Computed values

When Ba₂LaInO₅ in #36 is calculated with r²SCAN, the refractive indices for light polarised (along a) is 2.068, the refractive indices for light polarised (along b) is 2.061 and the refractive indices for light polarised (along c) is 1.979. When KLiTmF₅ in #14 is calculated with r²SCAN, the highest phonon frequency is 583 cm-1, the mean phonon frequency is 265 cm-1, the Debye temperature of the mean phonon frequency is 509 K, the widest phonon gap is 0 cm-1, the zero point energy is 49.3 meV/atom and the isochoric specific heat at 298 K is 0.551 J/(g K). When YAgTeS in #166 is calculated with r2SCAN+rVV10, the rms displacement at 298 K (Ag, c) is 0.129 Å, the rms displacement at 298 K (Ag, perpendicular to c) is 0.155 Å, the rms displacement at 298 K (Y, c) is 0.100 Å, the rms displacement at 298 K (Y, perpendicular to c) is 0.100 Å, the rms displacement at 298 K (Te, c) is 0.093 Å and the rms displacement at 298 K (Te, perpendicular to c) is 0.113 Å. When K₅Pr₄Si₄O₁₆F in #82 is calculated with HSE06, the electronic permittivity is 2.98, the refractive index is 1.73, the birefringence is 0.003, the reflectance below the gap is 0.071 and the electronic polarisability is 40.3 Å³ per formula unit.